DFT results

Compound, System, Method, Remark, Result
transition state for gas-phase oxidative addition of N2H4 to Rh(CH2CHCH2)(CO) to give Rh(CH2CHCH2)(NH2)2(CO), singlet path, ωB97X-D3(BJ), spin-contaminated, "breaking N–N bond length 1.97 Å; Mayer BO (N-N, breaking) 0.58; shorter incipient Rh-N bond distance 2.01 Å; MBO(Rh-N), shorter forming bond 0.60; r(Rh–N) of the longer forming bond 2.28 Å; Mayer bond order for the longer incipient Rh-N bond 0.44"
gas-phase oxidative addition of N2H4 to RhH(PF3)3 to form RhH(NH2)2(PF3)3, -, ωB97X-D3(BJ), "a species has a lower, rearranged form; a species is a high-lying quintet, not what would really form", "internuclear distance R(N–N) of the broken bond in the product structure 4.91 Å; product Mayer bond order (MBO) for the broken N–N bond 0.00; d(Rh-N), shorter new bond, product 2.01 Å; Mayer bond order, Rh–N (shorter new bond, product) 0.93; product-state d(Rh–N) for the longer new bond 2.90 Å; rhodium–nitrogen Mayer bond order, longer new bond in the product 0.10"